{"formula": "Ag4Cu8WP3S16", "sg": "Cm", "xc": "HSE", "computed band-gap energy [eV]": 0.81}
{"formula": "AsInO3", "sg": "R3m", "xc": "DD-RSH-CAM with spin-orbit coupling", "computed bandgap difference (lowest direct − fundamental, DD-RSH-CAM) [eV]": 0.95}